GFN1-xTB (tight binding) gives Ga2Al2SbAs3 (P-4m2) (remark: without LO-TO splitting) a top optical phonon of 362 cm⁻¹.

DFT-LDA predicts that Ti2ZrCN2 (I4/mmm) has a density of states within about 0.2 eV of the Fermi level of 0.389 states/eV per atom.

DFT (PBEsol) gives ordered Sn₀.₅Si₀.₅Se₂ (C2, monoclinic) ((010) plane strained biaxially by -4.5%) a calculated band gap of 0.8 eV.

DFT (PBE) gives MgGaAlS₄ (R3m, rhombohedral) (remark: doubtful: the gap is so narrow that the bands may be crossed or inverted) a calculated smallest direct gap of 0.065 eV.

DFT (PBE) gives ZnSnPAs (Pmm2) a bulk modulus of 59 GPa.

DFT (PBEsol) predicts that Au₅Ag₃ (I4/mmm, tetragonal) ((110) plane strained biaxially by +1%) has a calculated band gap of 0.0 eV.

DFT (PBE) predicts that a sheet of MgSnO₂ (uniaxial strain of +3% parallel to the shortest primitive vector, no Poisson relaxation) (remark: doubtful) has an electron affinity of 1.4 eV.

DFT (PBEsol) predicts that Sn₄AgAu₃ (Pmma, orthorhombic) (cell parameters taken from Au₃CuSn₄) has a mean distance to the nearest neighbour of 2.770 Å and a mean distance from the Ag site to its 8 nearest neighbours of 2.793 Å.

DFT (PBE) gives V₂In₂O₃S₃ (C2, monoclinic) a net moment of 0.4 μB per atom.

optB88-vdW predicts that FeB-type titanium monosilicide (Pnma, orthorhombic) ((001) plane strained biaxially by +0.75%) has a density of states within about 0.2 eV of the Fermi level of 0.319 states/eV per atom.

SevenNet-l3i5 (machine-learned potential) gives ordered SnGe₂Ta₀.₅Nb₁.₅Sb (I4mm, tetragonal) a lowest optical phonon at the zone centre (negative if imaginary) of 37.76 cm⁻¹.

DFT (PBEsol) gives RbCs₂I₃ (I4/mmm, tetragonal) (remark: without LO-TO splitting) a top optical phonon of 70 cm⁻¹.

DFT (PBE) predicts that ordered NiGe₀.₅Si₀.₅ (P2₁/m, monoclinic) has a lattice constant a of 5.287 Å, a lattice constant b of 3.409 Å, a lattice constant c of 5.765 Å, a density of 6.971 g/cm³, a mean distance to the nearest neighbour of 2.316 Å and a β of the conventional cell of 90.03 °.

LAK predicts that GeSi₅ (I4̄m2, tetragonal) has a volume of 21 Å³ per atom.

DFT (PBE) gives ordered Mn₃Ge₀.₅Si₀.₅ (P4/mmm, tetragonal) (remark: not the ground state) a density of states within about 0.2 eV of the Fermi level of 1.100 states/eV per atom, a spin polarisation near the Fermi level of 51.66 % and a largest spin moment on one atom of 1.864 μB.

PET-OMat-S (machine-learned potential) gives In2AsAlN4 (Pm) a shear modulus (Hill average) of 40.34 GPa, a Young's modulus (Hill average) of 107.7 GPa, a Poisson's ratio (Hill average) of 0.335, a longitudinal speed of sound in a polycrystal of 5.428 km/s, a transverse speed of sound in a polycrystal of 2.704 km/s and an elastic Debye temperature of 369.7 K.

B3LYP gives GeSc₂Te₄ (Cmme, orthorhombic) (remark: doubtful: it includes the strain energy of another functional's geometry) an energy relative to the I-4m2 order of 9.896 meV/atom.

DFT-LDA gives NiCo₃Fe₄ (Cmmm, orthorhombic) ((001) plane strained biaxially by -1%) a net moment of 2.0 μB per atom.

r2SCAN meta-GGA gives half-Heusler BiFeNb (F4̄3m, cubic) a hole mass (harmonic mean over directions) of 0.958 m_e, a shear modulus (Hill average) of 62.59 GPa, a Young's modulus (Hill average) of 166.0 GPa, an elastic constant C11 of 298.9 GPa and an elastic constant C12 of 88.67 GPa.

DFT (PBE) predicts that CoMnLi₂P₂ (P4̄m2, tetragonal) has an energy of formation of -0.7 eV per atom.

r2SCAN meta-GGA gives Li2PbIn (Fm-3m) an energy of formation of -0.3 eV per atom.

PET-OMAD-S (machine-learned potential) gives Ge₂N₂O (Cmc2₁, orthorhombic) ((001) plane strained biaxially by +1%) an energy relative to the unstrained cell of 1.174 meV/atom and a mean in-plane stress, positive in tension of 1.602 GPa.

r2SCAN meta-GGA gives Nb₄TaZrN₆ (C2/m, monoclinic) a lattice constant a of 16.30 Å, a lattice constant b of 3.132 Å, a lattice constant c of 5.434 Å, a density of 9.173 g/cm³, a mean distance to the nearest neighbour of 2.196 Å and a β of the conventional cell of 108.2 °.

rev-vdW-DF2 gives ordered Sn₀.₅Ge₀.₅O (Cmc2₁, orthorhombic) a calculated smallest direct gap of 2.145 eV.